[RPBE//rev-vdW-DF2] adsorbed Al(CH3)I → adsorbed Al(CH3) + adsorbed I on η2-CuAl(001) with Al/Cu termination, lattice axes labelled so that b < c < a (remark: the saddle has no imaginary mode on a rigid slab): forward activation barrier from the adsorbed reactant = 0.24 eV
[rev-vdW-DF2] reaction AlH3(N(CH3)3)* → AlH3* + N(CH3)3* on Al/Sc-terminated Al3Sc(111) precovered with 6.9 Cl per nm², cell cross-section 1.16 nm^2 (remark: this method missed its lab check on clean surfaces' barriers; an adsorbed state may be short-lived; it may split as it lands; only an estimate, as no saddle converged): forward activation barrier from the adsorbed reactant = 0.72 eV